DFT results

initial TS of In–P bond oxidation in In(OH)₂(H₂O)–PH₂ (InP cluster model) by H₂O₂ in aqueous solution, 1 further explicit water, etchant at 1 mol/L, multistep oxidation; at this point: P-O forms, O-O breaks and H transfer / B3LYP-D4/C-PCM / internuclear distance of the scissile In–P bond to the leaving group: 2.536 angstrom / magnitude of the imaginary wavenumber: 514 cm⁻¹
the second transition state in the aqueous cleavage of the In-P bond of In(OH)2(H2O)-PH2 (a cluster model of InP) by OH⁻, 2 further explicit waters, etchant at 1 mol/L, hydrolysis; at this point: H transfer / B3LYP-D4/C-PCM / internuclear distance of the scissile In–P bond to the leaving group: 4.181 angstrom / magnitude of the imaginary wavenumber: 1212 cm⁻¹